Calculated properties

Crystal & Case & Theory & Remark & Integrated absorption intensity A gained per cell, as for one IR line of equal height [km/mol] \\
\hline
clean Ir(111) & gain peak (mostly the scissor of CH2 bonded to two Ir) in the infrared difference spectrum (after less before, reacting groups only, field normal to the surface, 20 cm-1 line width) of the step Me* → CH2* + H* (earlier: Me is adsorbed alone), slab model with a cell area of 1.0 nm² & r2SCAN+rVV10 & not checked against measurements; other bonds also changed, which the equation doesn't show; the product may have lower forms & 2.8 \\
β-Si$_{3}$N$_{4}$(0001) with 6.0 OH/nm² and 6.0 NH/nm² & gain peak (mostly the N-H stretch of hydrogen-bonded NH bonded to two Si) in the infrared difference spectrum (after less before, reacting groups only, field normal to the surface, 20 cm-1 line width) of the step O-H* + HfCl4 → O-HfCl3* + HCl, slab model with a cell area of 1.5 nm² & r2SCAN+rVV10 & not checked against measurements; the product may have lower forms & 27 \\
Ru(0001) covered by a quarter monolayer of hcp-hollow O in a (2×2) structure & gain peak (mostly the C-C stretch of CH bonded to two C and Pt; the highest in wavenumber of 3 such) in the infrared difference spectrum (after less before, reacting groups only, field normal to the surface, 20 cm-1 line width) of the step Pt(MeCp)Me3 → Pt(MeCp)Me2* + Me*, slab model with a cell area of 1.0 nm² & r2SCAN+rVV10 & not checked against measurements; the product may have lower forms & 12 \\
α-cristobalite SiO$_{2}$(101) surface with 4.9 single silanol groups per nm² & gain peak (mostly the B-O stretch of O bonded to B and Si) in the infrared difference spectrum (after less before, reacting groups only, field normal to the surface, 20 cm-1 line width) of the step O-SiMe3* + BCl3 → O-BCl2* + SiMe3Cl (earlier: SiMe3(NMe2) binds at O-H and loses NMe2 as HNMe2), slab model with a cell area of 1.6 nm² & r2SCAN+rVV10 & not checked against measurements; the product may have lower forms & 390 \\
Ge(100)-(2×1), with one SH and one H on each dimer, and every SH on the same side of the row & gain peak (mostly the S-H stretch of weakly hydrogen-bonded SH bonded to Ge) in the infrared difference spectrum (after less before, reacting groups only, field normal to the surface, 20 cm-1 line width) of the step S-H* + SiMe3(NMe2) → S-SiMe3* + HNMe2, 1.3 nm² cell & r2SCAN+rVV10 & not checked against measurements; the product may have lower forms & 1.3 \\
clean Si(001)-2×1 & gain peak (mostly the Sn-H stretch of SnH bonded to three Si) in the infrared difference spectrum (after less before, reacting groups only, field normal to the surface, 20 cm-1 line width) of the step GeH4(g) → GeH3* + H* (at the two atoms of one dimer (bare Si and bare Sn)), 2.4 nm² cell & r2SCAN+rVV10 & not checked against measurements; the product may have lower forms & 33 \\
bare α-Al2O3(0001) & gain peak (mostly the symmetric C-H stretch of CH3 bonded to Si) in the infrared difference spectrum (after less before, reacting groups only, field normal to the surface, 20 cm-1 line width) of the step SiMe3Cl → SiMe3* + Cl*, 1.4 nm² cell & r2SCAN+rVV10 & not checked against measurements; other bonds also changed, which the equation doesn't show; the product may have lower forms & 4.4 \\
a-HfO$_{2}$ surface at a coverage of 6.7 OH/nm² & gain peak (mostly the O-H stretch of hydrogen-bonded OH bonded to two Hf; the higher in wavenumber of 2 such) in the infrared difference spectrum (after less before, reacting groups only, field normal to the surface, 20 cm-1 line width) of the step O-H* + MoO2Cl2 → O-MoO2Cl* + HCl, slab model with a cell area of 1.2 nm² & r2SCAN+rVV10 & not checked against measurements; one small patch, and a learned potential made the glass; the product may have lower forms & 30 \\